Crystal, Symmetry, Case, Theory, Remark, Result, experiment
TaTi2Mo13, P4/mmm, -, r²SCAN, -, theoretical density 10.05 g/cm3; mean NN distance 2.728 Å; lattice parameter a 6.315 Å; length of lattice vector c 6.313 Å; mean bond length between the Ti site and its 8 nearest neighbours 2.735 Å, -
LiRu2Nb, Fm-3m, constrained to the NbRu2Zn lattice, r²SCAN, -, K_0 168 GPa, -
MnCuNaSe2, Cm, under biaxial strain of -1.6% in the (001) plane, HSE06, -, maximum site-projected spin moment 4.373 μB, -
ZrTeF2, Pmmn, -, HSE06, -, calculated smallest direct gap 1.107 eV; 50th-percentile optical transition energy 4.106 eV, -
C18H10Te2, P21/c, -, r²SCAN+D4, -, volume per atom 11.6 Å³/atom, -
IrNbCa2O6, Fm-3m, -, HSE06, -, heat of formation -2.41 eV atom⁻¹, -
ScP, Pm-3m, -, r²SCAN, -, theoretical density 3.577 g/cm3; mean NN distance 2.839 Å; lattice parameter a 3.279 Å; mean bond length between the P site and its 8 nearest neighbours 2.839 Å, ScP (Fm-3m): density = 3.28 g/cm³ (X-ray)
Ti2Ta, Fd-3m, -, HSE06, -, calculated E_gap 0.00 eV, -
Sn2CuBeAs4, I-4, -, PBEsol+D3, -, calculated E_gap 0.00 eV, -
Ba2SrPbS4, P2/m, -, PBEsol, -, θ_D from the mean sound velocity 255.0 K, -
VTiTaGe3, Imm2, -, LAK, -, average DOS within approximately ±0.2 eV of the Fermi level 0.707 states/eV per atom, -
In2Rh, I4/mcm, -, PBEsol+DMFT, -, largest long-lived d-shell local moment in the paramagnetic state 0.046 μB; largest equal-time local magnetic moment of any d shell 1.143 μB; quasi-particle mass in units of the bare band mass 1.055, -
Ni4PtRu2Mn, P4/mmm, -, PBEsol, -, average DOS within approximately ±0.2 eV of the Fermi level 1.491 states/eV per atom; spin polarization near E_F 14.92 %; G_H 113.3 GPa; E_Hill 294.9 GPa; elastic stiffness constant C11 353.4 GPa; elastic stiffness constant C12 194.5 GPa, -
Pd8Ge, I4/mmm, -, r²SCAN+rVV10, -, calculated E_gap 0.00 eV, -
Mg2GaBiO6, R3, -, PBEsol, -, hole eff. mass (directional harmonic avg.) 1.948 m_e; G_H 79.42 GPa; E_Hill 203.5 GPa; elastic stiffness constant C11 276.0 GPa; elastic stiffness constant C12 113.5 GPa, -
Sn6GeSi3, R3m, +3% biaxial strain in the (0001) plane, PBEsol, "doubtful: the k-mesh, or the interpolation on it, may be too coarse", average DOS within approximately ±0.2 eV of the Fermi level 0.107 states/eV per atom, -
Al6N5As, R3, -, PBEsol, -, m_e* 0.24 m_e, -
C14H18Br2At2N2, P-1, -, r²SCAN+rVV10, -, calculated E_gap 2.58 eV, -
Hg8Ge, I4/mmm, constrained to the Au8Ge lattice, PET-MAD-S 1.6 (machine-learned potential), -, elastic stiffness constant C44 8.29 GPa; Poisson's ratio (Hill) 0.472; longitudinal wave velocity of the polycrystalline aggregate 3.327 km s⁻¹; transverse elastic wave velocity in the polycrystal 0.765 km s⁻¹; θ_D from the mean sound velocity 99.79 K, -
SrCa2TeN4, Pmn21, -, vdW-DF-cx, -, volume per atom 18.1 Å³/atom, -
TaCa3O6, C2/m, under biaxial strain of +3% in the (100) plane, MACE-MPA-0 (machine-learned potential), -, volume per atom 14.5 Å³/atom, -
RuZr2Ge2, P4/mbm, -, PET-OMat-S (machine-learned potential), -, elastic stiffness constant C44 99.38 GPa; Poisson's ratio (Hill) 0.249; longitudinal wave velocity of the polycrystalline aggregate 5.810 km s⁻¹; transverse elastic wave velocity in the polycrystal 3.358 km s⁻¹; θ_D from the mean sound velocity 425.8 K, -
InNi2Co, P4/mmm, -, PBEsol, -, theoretical density 9.547 g/cm3; mean NN distance 2.487 Å; lattice parameter a 3.002 Å; length of lattice vector c 5.621 Å; mean bond length between the In site and its 12 nearest neighbours 2.740 Å, -
NbYN2, P-6m2, -, r²SCAN, -, heat of formation -1.54 eV atom⁻¹, -